## orthorhombic GeAsSe(001) covered by B2 TiRe(100)
r2SCAN+rVV10 with HSE06 band edges results
remark: this method failed a lab check: a barrier's change between two metals on one substrate
electron Schottky barrier: 1.14 eV
hole Schottky barrier: 1.14 eV

## Cmc21 Bi2SiO5(100) on Fd-3m Si(100)
r2SCAN+rVV10 results
work of separation W_sep: 2.96 J m⁻²
shortest nearest-neighbour distance across the interface: 1.63 Å
interface dipole: -1.59 eV

## P6/mmm YSi2(10-11) on Cmc21 Ca3Ti2O7(110)
r2SCAN+rVV10 with HSE06 band edges results
remark: this method failed a lab check: a barrier's change between two metals on one substrate
electron Schottky barrier: 0.256 eV
hole Schottky barrier: 3.78 eV

## Im-3m Ta(110) on Ia-3 Sc2O3(110), fit 2
r2SCAN+rVV10 results
remark: this method failed a lab check: work of separation
work of separation W_sep: 1.85 J m⁻²

## tetragonal AgLaOS(001) covered by bcc vanadium(100), fit 2
r2SCAN+rVV10 with HSE06 band edges results
remark: this method failed a lab check: a barrier's change between two metals on one substrate
electron Schottky barrier: 0.839 eV
hole Schottky barrier: 1.55 eV

## cubic barium zirconate (110)/cubic rubidium telluride (110) stack
r2SCAN+rVV10 results
work of separation W_sep: 0.778 J m⁻²
shortest nearest-neighbour distance across the interface: 2.88 Å
interface dipole: 0.627 eV

## enargite-type copper selenophosphate (010) covered by hexagonal magnesium(101̄0), fit 2
r2SCAN+rVV10 with HSE06 band edges results
remark: this method failed a lab check: a barrier's change between two metals on one substrate
electron Schottky barrier: 0.606 eV
hole Schottky barrier: 0.465 eV

## orthorhombic AlInN₂(010) [wurtzite (10-10)]/tetragonal zinc thiogallate (100) stack
r2SCAN+rVV10 results
work of separation W_sep: 0.829 J m⁻²
shortest nearest-neighbour distance across the interface: 1.78 Å
interface dipole: -1.64 eV

## β-Al0.25Ga1.75O3/β-Ga2O3 on β-Al0.75Ga1.25O3(001)
a dielectric-dependent hybrid + SOC results
remark: this method failed a lab check: barrier for holes
VBO (β-Al₀.₂₅Ga₁.₇₅O₃ relative to β-Ga₂O₃): -0.00376 eV

## trigonal BaMg₂Bi₂(0001)/trigonal silica(101̄1) stack, fit 3
r2SCAN+rVV10 results
shortest nearest-neighbour distance across the interface: 1.83 Å

## orthorhombic lanthanum chromite (110)/hexagonal tungsten diselenide (0001) stack
r2SCAN+rVV10 results
shortest nearest-neighbour distance across the interface: 3.17 Å
interface dipole: -0.215 eV

## vanadium digermanide on top of germanium(111)
r2SCAN with HSE06 band edges results
electron Schottky barrier: 0.668 eV
hole Schottky barrier: -0.0153 eV

## hexagonal Mo₂GaC(0001)/orthorhombic lanthanum yttrium oxide (110) stack
r2SCAN+rVV10 results
remark: this method failed a lab check: work of separation
work of separation W_sep: 1.87 J m⁻²

## cubic titanium nitride (100)/orthorhombic iron diselenide (101) stack
r2SCAN+rVV10 results
shortest nearest-neighbour distance across the interface: 2.67 Å
interface dipole: -1.79 eV

## amorphous La₀.₅Sr₀.₅O₀.₇₆N₀.₃₃ on a 4H-SiC substrate
r2SCAN meta-GGA results
remark: a learned potential made the glass
density of the dielectric: 4.87 g/cm^3
high-frequency dielectric constant of the insulator: 4.83

## fcc aluminum(111)/rhombohedral KPrS₂(0001) stack
r2SCAN+rVV10 results
shortest nearest-neighbour distance across the interface: 3.53 Å
interface dipole: 1.56 eV

## anti-bixbyite magnesium phosphide (100) covered by tetragonal molybdenum disilicide (001), fit 2
r2SCAN+rVV10 with HSE06 band edges results
remark: this method failed a lab check: a barrier's change between two metals on one substrate
electron Schottky barrier: 0.816 eV
hole Schottky barrier: 1.41 eV

## 1L MoSi₂N₄ supported on molybdenum(110)
r2SCAN+rVV10 results
unrelaxed W_sep: 0.857 J m⁻²
monolayer–substrate separation: 2.41 Å
contact work function: 4.86 eV
vacuum level with the sheet relative to that without it: -1.41 eV

## cubic niobium carbide (100)/CrB-type nickel monoboride (010) stack, fit 2
r2SCAN+rVV10 results
work of separation W_sep: 1.83 J m⁻²
shortest nearest-neighbour distance across the interface: 1.99 Å
V_CPD: -1.54 eV

## cubic cesium lead bromide (110)/eulytite-type bismuth germanate (110) stack
r2SCAN+rVV10 results
work of separation W_sep: 0.549 J m⁻²
shortest nearest-neighbour distance across the interface: 2.27 Å
interface dipole: 0.139 eV

## hexagonal zinc oxide (101̄0)/silica(110) [I4̄2d] stack
r2SCAN+rVV10 results
shortest nearest-neighbour distance across the interface: 1.64 Å

## bilayer with magnesium thioaluminate on top of In2Se3-tet
r2SCAN+rVV10 results
binding energy per unit area: 11.7 meV Å⁻²
interlayer distance d: 3.57 Å
interface dipole: -0.0572 eV

## orthorhombic indium monosulfide (010) covered by fcc copper(111)
r2SCAN+rVV10 with HSE06 band edges results
remark: this method failed a lab check: a barrier's change between two metals on one substrate
electron Schottky barrier: 0.784 eV
hole Schottky barrier: 1.10 eV

## Pnnm CaCl2(010) on Fd-3m Si(100), fit 4
r2SCAN+rVV10 results
work of separation W_sep: 0.440 J m⁻²
shortest nearest-neighbour distance across the interface: 2.14 Å
interface dipole: -0.0156 eV

## WTeSe on InSe
r2SCAN+rVV10 with HSE06 band edges results
remark: this method failed a lab check: barrier for holes
VBO (InSe relative to WTeSe): -1.02 eV

## Sb(0001) on SiO2(0001) (quartz structure)
r2SCAN+rVV10 with HSE06 band edges results
electron Schottky barrier: 2.27 eV

## Pm-3m FeNi3(100) on P4/mbm KAlF4(001)
r2SCAN+rVV10 results
remark: this method failed a lab check: work of separation
work of separation W_sep: 0.201 J m⁻²

## δ-ZnCl₂(010)/tetragonal strontium disulfide (001) heterointerface, fit 2
r2SCAN+rVV10 with HSE06 band edges results
VBO (ZnCl₂ relative to SrS₂): -2.72 eV
CBO (ZnCl₂ relative to SrS₂): 0.468 eV

## β-Al₁.₅In₀.₂₅Ga₀.₂₅O₃/β-AlIn₀.₅Ga₀.₅O₃ heterojunction, strained to β-Al₀.₇₅Ga₁.₂₅O₃ (010)
a dielectric-dependent hybrid + SOC results
CBO (β-AlIn₀.₅Ga₀.₅O₃ relative to β-Al₁.₅In₀.₂₅Ga₀.₂₅O₃): -1.04 eV
calculated energy gap of β-Al₁.₅In₀.₂₅Ga₀.₂₅O₃: 6.35 eV
calculated energy gap of β-AlIn₀.₅Ga₀.₅O₃: 5.19 eV

## orthorhombic platinum digermanide (010)/cubic titanium nitride (100) stack
r2SCAN+rVV10 results
work of separation W_sep: 1.33 J m⁻²
shortest nearest-neighbour distance across the interface: 2.04 Å
V_CPD: 1.86 eV

## cubic yttrium dititanate (100)/cubic strontium oxide (100) stack
r2SCAN+rVV10 results
work of separation W_sep: 1.28 J m⁻²
shortest nearest-neighbour distance across the interface: 2.02 Å
interface dipole: 3.39 eV

## cubic calcium selenide (100)/chalcopyrite magnesium germanium arsenide (001) stack
r2SCAN+rVV10 results
work of separation W_sep: 0.559 J m⁻²
shortest nearest-neighbour distance across the interface: 2.84 Å
interface dipole: -1.31 eV